Computed values

D022-TiGa3 (r2SCAN-optimized geometry) was studied in LAK + Boltzmann transport with a constant relaxation time (remark: the same calculation in r2SCAN missed its lab check on Hall coefficients for a constant mean free path; a component's sign depends on the scattering that is assumed), where its ordinary weak-field Hall coefficient at 295 K (negative if electron-like) (field along a) equals -0.565 ×10⁻¹⁰ m³/C, its ordinary weak-field Hall coefficient at 295 K (negative if electron-like) (field along c) equals 1.10 ×10⁻¹⁰ m³/C and its ordinary weak-field Hall coefficient at 295 K (negative if electron-like) (averaged over directions) equals -0.010 ×10⁻¹⁰ m³/C. Within B2GP-PLYP-D3(BJ)//ωB97X-D3(BJ), the dipolar dissociation (DD) channel e⁻ + WH2F3 → F⁻ + [WH2F2]⁺ + e⁻ (gas phase) (remark: not checked against measurements) is found to have a thermochemical threshold energy at 0 K of 9.65 eV. Within scalar-relativistic MP2, the Ne + Lu system (two neutral atoms in free space) (lowest electronic state found, head-on collision, vs. center-of-mass energy) (remark: not checked against measurements) is found to have a distance of closest approach (at 3000 eV) of 0.3461 Å. An ordered monolayer of the thiol C12H23F3S (R-SH → RS* + H*, R = 12,12,12-trifluorododecyl, H* on a surface anion) on bare monoclinic HfO2(001) (3.79 molecules per nm², 1 per cell) was studied in rev-vdW-DF2, where its number of gauche bonds in the tails equals 0 per cell, its mean number of bonds to the surface equals 2 per molecule and its mean bond length from the molecule's S to the surface's Hf equals 2.70 Å. Within scalar-relativistic r²SCAN, the F + Al system (two neutral atoms in free space) (energy: CM frame, scattering: classical, potential: repulsive part, state: lowest found) (remark: not checked against measurements) is found to have a momentum-transfer cross section (at 100 eV) of 2.11 Å², a momentum-transfer cross section (at 300 eV) of 1.10 Å², a momentum-transfer cross section (at 1000 eV) of 0.454 Å² and a momentum-transfer cross section (at 3000 eV) of 0.180 Å². the Cu adatom on the terminating Al layer of the C2/m CuAl(11-1) slab (reconstructed within the 1×1 surface cell to the lowest energy found, bulk cell angle β = 125°) was studied in PBEsol + transition-state theory with r²SCAN vibrations (remark: the same calculation in r2SCAN missed its lab check on pure metals' adatoms; its lowest form is Cu on Al's site plus Al adatom; a lower form of the defect may exist; this form of the face wouldn't be stable in equilibrium; the path runs obliquely to this direction), where its log10 of the defect's own diffusion coefficient in cm²/s at 300 °C (across [1-10]) equals -6.9, its log10 of the surface mass-transport diffusivity δD in cm³/s at 100 °C (across [1-10], stoichiometric crystal) equals -24.9, its log10 of the surface mass-transport diffusivity δD in cm³/s at 300 °C (across [1-10], stoichiometric crystal) equals -19.5 and its log10 of the surface mass-transport diffusivity δD in cm³/s at 400 °C (across [1-10], stoichiometric crystal) equals -18.0. An O atom (bonded to 3 In; to 4 In without the defect; 1.53 Å from the defect) at interstitial H (charge +1; as a hydroxyl; nearest metals Zn at 2.3 Å, Zn at 2.3 Å, Zn at 2.5 Å, In at 2.6 Å and In at 2.7 Å) in In-Ga-Zn oxide (amorphous, 3:1:2 metal atomic ratio) was studied in r2SCAN (remark: not checked against measurements; a learned potential made the glass; without the cell's charged background, about 0.2 eV higher per unit of positive charge; with the core hole its sign may differ), where its initial-state O 1s binding-energy shift (relative to its element's mean in the defect-free film) equals -0.16 eV and its initial-state O 1s binding-energy shift (relative to the same atom without the defect) equals 0.06 eV. the gas-phase reaction PCl2(OSiMe3) → PCl2 + OSiMe3 was studied in r²SCAN-D4//PBE0-D3(BJ) (remark: not checked against measurements), where its bond dissociation enthalpy at 298 K equals 402.2 kJ/mol. Within rev-vdW-DF2, CH3NCH2* + O* → CH3NCH* + OH* on Mo(321) is found to have a C-H distance in the transition state (breaking bond) of 1.39 Å, a H-O distance in the transition state (forming bond) of 1.26 Å, a magnitude of the transition state's imaginary frequency (rigid slab) of 1435 cm-1, a net Bader charge on the adsorbate in the transition state of -1.81 e and a zero-point correction to the forward barrier of -0.13 eV. the reaction cyclo[CH(SiCl3)CHCHCHCH]* → cyclo[CH(SiCl2)CHCHCHCH]* + Cl* on Si-terminated C49-TiSi2(021) (axes a < c < b) was studied in harmonic transition-state theory on optB88-vdW//rev-vdW-DF2 (remark: the same calculation in rev-vdW-DF2 missed its lab check on barriers; DFT didn't follow the whole path), where its log10 of the forward rate constant in s⁻¹ (200 °C) equals 2.7, its log10 of the forward rate constant in s⁻¹ (300 °C) equals 4.1, its log10 of the forward rate constant in s⁻¹ (400 °C) equals 5.1, its log10 of the backward rate constant in s⁻¹ (300 °C, per site at unit coverages) equals -2.1 and its log10 of the reaction probability per collision from the gas (300 °C) equals -4.5. An O atom (in CH2O2; bonded to H and C; donating an H bond to O) of reacted HCOOH (turned into C2H5O2 (with CH3 from the slab, on Si)) on amorphous SiO2 with 2.1 OSiMe3 and 2.1 OH per nm² (coverage = 0.69/nm2) was studied in HSE06 ΔSCF on r²SCAN+rVV10 geometries (remark: its lab check passed, but had no case like this; one small patch, and a learned potential made the glass; the surface is metastable, as it has a lower form; other products may be lower), where its core-level O 1s binding energy (from the vacuum level of the adsorbate-free surface, calibrated to one measured line) equals 537.39 eV and its core-level O 1s binding-energy shift (relative to the substrate's own line) equals -0.16 eV. the gas-phase ion-pair formation e⁻ + Fe(CO)4(SMe2) → Fe(CO)3(SMe2)⁻ + CO⁺ + e⁻ was studied in PBE0-D3(BJ)//ωB97X-D3(BJ) (remark: not checked against measurements; the double hybrid and the other functionals disagree), where its thermochemical threshold energy at 0 K equals 14.08 eV. the aqueous cleavage of the Si-N bond of Si(NHSiH3)2(OH)-NHSiH3 (a cluster model of silicon nitride) by water (helped by ethylenediamine) (3 further explicit waters, etchant at 1 mol/L, associative path) was studied in B3LYP-D4/C-PCM (remark: this method missed its lab check; ωB97M-V's Si-N barriers are far below those from measured etch rates), where its Gibbs energy rise at 25 °C (between the two points that set ωB97M-V's barrier) equals 72.2 kJ/mol. Within LAK on r²SCAN geometries, a Ga atom (neighbours O at 1.86, 1.91 and 1.91 Å; H at 1.95 Å; nearest metal Ga at 2.96 Å; 1.69 Å from the defect) with the most spin in its sphere at an O vacancy holding one H (charge 0; as H on metal; the missing O was bonded to 3 Ga; nearest metals Ga at 1.7 Å, Ga at 2.2 Å, Ga at 2.3 Å, Zn at 3.2 Å and Ga at 3.5 Å) in a-Ga-Zn-O (cation ratio Ga:Zn = 5:1) (remark: a learned potential made the glass; this form is never the stable one in HSE06) is found to have a net s spin on the atom (in its PAW sphere) of 0.140 electrons, a net p spin on the atom (in its PAW sphere) of 0.095 electrons and a net d spin on the atom (in its PAW sphere) of 0.002 electrons. gaseous GeCl(OMe) (name: chloro(methoxo)germanium) was studied in ωB97X-D3(BJ), where its Ge-Cl distance equals 2.208 Å, its Ge-O distance equals 1.759 Å and its Cl-Ge-O angle equals 101 degrees. Within r²SCAN ΔSCF, Hf on In's site next to interstitial O in InGaZnO4 (space group P2/m) (Ga and Zn ordered in rows, charge +1, on the In site with 6 O at 2.17 to 2.23 Å and the O site with 1 Ga at 1.94 Å and 3 In at 2.21 to 2.23 Å, atom: Ga with 4 O at 1.84 to 1.87 Å, 5.3 Å from the defect) (remark: such values missed their lab check, which had only other elements) is found to have a core-level Ga 2p binding-energy shift (relative to the perfect crystal) of 0.53 eV, an initial-state part of the Ga 2p shift (relative to the perfect crystal) of 0.55 eV and a final-state (screening) part of the Ga 2p shift (relative to the perfect crystal) of -0.02 eV.